First-principles data

At the BEEF-vdW on rescaled rev-vdW-DF2 geometries level, subsurface interstitial H under the Ni-terminated δ-Ni2Si(100) surface (axes b < a < c, 1.9 H atoms/nm², most stable site 2.15 to 4.3 Å deep) (remark: the same calculation in rev-vdW-DF2 missed its lab check on pure metals) shows an energy relative to H on the surface of 1.18 eV.

At the rev-vdW-DF2 level, subsurface interstitial H under the Ir(111) surface (the most weakly bound atom of an adsorbed layer of 10.3 H atoms/nm² (6 per cell), with the others left on the surface, most stable site up to 2.15 Å deep) (remark: this method missed its lab check on pure metals; metastable, as a structure with another adatom moved lies lower) shows an energy relative to H on the surface of 1.42 eV.

At the r2SCAN+rVV10 on rescaled rev-vdW-DF2 geometries level, interstitial H in the subsurface of Si-terminated IrSi(011) (axes b < a < c, the most weakly bound atom of an adsorbed layer of 10.2 H atoms/nm² (8 per cell), with the others left on the surface, most stable site 2.15 to 4.3 Å deep) (remark: the same calculation in rev-vdW-DF2 missed its lab check on pure metals; a whole plane shifted sideways, so it may depend on the slab's size) shows an energy relative to H on the surface of 1.50 eV.

At the rev-vdW-DF2 level, interstitial H in the Ru(0001) subsurface (H adlayer at 15.7 at./nm² (9 at./cell), most weakly held atom buried at its energetically preferred site 2.15–4.3 Å down, rest of the layer still on the surface) (remark: this method missed its lab check on pure metals) shows an energy relative to H on the surface of 0.86 eV.

According to BEEF-vdW on rescaled rev-vdW-DF2 geometries, subsurface interstitial H under the Al-terminated RuAl(100) surface (the most weakly bound atom of an adsorbed layer of 9.8 H atoms/nm² (7 per cell), with the others left on the surface, most stable site up to 2.15 Å deep) (remark: the same calculation in rev-vdW-DF2 missed its lab check on pure metals) has an energy relative to H on the surface of 0.85 eV.

According to rev-vdW-DF2, interstitial H in the Mo(110) subsurface (H adlayer at 10.7 at./nm² (6 at./cell), most weakly held atom buried at its energetically preferred site 2.15–4.3 Å down, rest of the layer still on the surface) (remark: this method missed its lab check on pure metals) has an energy relative to H on the surface of 1.24 eV.

According to BEEF-vdW on rescaled rev-vdW-DF2 geometries, subsurface interstitial H under the Ni/Si-terminated NiSi(111) surface (axes b < a < c, the most weakly bound atom of an adsorbed layer of 10.4 H atoms/nm² (8 per cell), with the others left on the surface, most stable site up to 2.15 Å deep) (remark: the same calculation in rev-vdW-DF2 missed its lab check on pure metals; reference state: metastable, as a structure with two adatoms bonded lies lower) has an energy relative to H on the surface of 0.45 eV.

According to RPBE on rescaled rev-vdW-DF2 geometries, H at a subsurface interstitial site of the Co/Si-terminated CoSi(100) surface (1.3 × 10¹⁴ H atoms/cm², most stable position in the 2.15–4.3 Å depth range) (remark: the same calculation in rev-vdW-DF2 missed its lab check on pure metals) has an energy relative to H on the surface of 0.99 eV.